Computed values

Q: What does EAM (force field) give for cubic MoNi3 (Pm-3n, #223)?
A: The lowest zone-centre optic mode frequency (negative when imaginary) is 75.36 cm^-1.

Q: What does r2SCAN+rVV10 give for rhombohedral Mo2CrMn3 (R-3m, #166) (+1% biaxial strain parallel to (0001))?
A: The computed band-gap energy is 0.0 eV.

Task: estimate the MVS result for trigonal AgCaScF6 (P3, #143).
Answer: electron effective mass 0.71 m_0

Q: What does PBEsol give for triclinic NaAg2BiBrCl5 (P1, #1)?
A: The shear sound speed (polycrystalline) is 1.140 km s⁻¹ and the Debye temperature ΘD from the average sound velocity is 129.9 K.

Q: What does PBEsol give for HfNb2Au9 (P-3m1) (remark: doubtful: two programs disagree under PBEsol)?
A: The density of states within about 0.4 eV of the Fermi energy is 1.381 states/eV per atom.

Task: estimate the HSE06 result for rhombohedral ScAgSeTe (R-3m, #166) (under 1 GPa).
Answer: computed minimum direct band gap 2.121 eV

Q: What does rVV10 give for trigonal HfPt2Se4Te2 (P-3m1, #164) (remark: without LO-TO splitting)?
A: The maximum zone-center phonon frequency (no LO-TO splitting) is 199 cm^-1.

Task: estimate the PBEsol result for hexagonal CsAcSe2 (P63/mmc, #194) (in the unit cell of CsAcS2).
Answer: computed band-gap energy 2.1 eV

Q: What does PBEsol give for tetragonal SrSiN2 (I-42d, #122)?
A: The second-order elastic constant C13 is 106.9 GPa, the second-order elastic constant C33 is 140.9 GPa, the second-order elastic constant C44 is 92.90 GPa, the Poisson's ratio (Hill) is 0.279, the longitudinal sound velocity vl (polycrystalline) is 7.179 km s⁻¹ and the shear sound speed (polycrystalline) is 3.973 km s⁻¹.

Task: estimate the r2SCAN+D3(BJ)-ATM result for NaPtPO4 (I4/mcm).
Answer: V/N 14 Å³/atom

Q: What does r2SCAN give for orthorhombic Sc4CS2 (Cmmm, #65)?
A: The V/N is 18 Å³/atom.

Task: estimate the MACE-MPA-0 (machine-learned potential) result for trigonal In2Al4P3Sb3 (P3m1, #156).
Answer: second-order elastic constant C44 19.90 GPa, Poisson's ratio (Hill) 0.331, theoretical Vickers hardness (Hv, empirical model) 3.512 GPa, longitudinal sound velocity vl (polycrystalline) 4.716 km s⁻¹, shear sound speed (polycrystalline) 2.372 km s⁻¹ and Debye temperature ΘD from the average sound velocity 265.2 K

Task: estimate the HSE06 result for orthorhombic Sr2AgAl (Amm2, #38).
Answer: density of states within about 0.2 eV of the Fermi energy 0.697 states/eV per atom and mean carrier speed at the Fermi energy 4.890 10⁵ m/s

Q: What does PBEsol give for Pb2GeSn (P3m1) (-2.4% biaxial strain in the (0001) plane, other dimensions held) (remark: without LO-TO splitting)?
A: The maximum zone-center phonon frequency (no LO-TO splitting) is 188 cm^-1.

Q: What does r2SCAN give for orthorhombic Ta3Ir5 (Amm2, #38) (under 12 GPa)?
A: The density of states within about 0.2 eV of the Fermi energy is 0.496 states/eV per atom.

Task: estimate the LDA result for rhombohedral Cs3Li3As2 (R-3m, #166).
Answer: bulk modulus B0 18 GPa